First-principles data

Q: What does LDA give for Ni9 Sb1 Sn2 [I4/mmm]?
A: The density of electronic states g(E) within roughly 0.4 eV on either side of the Fermi level is 0.856 states/eV per atom.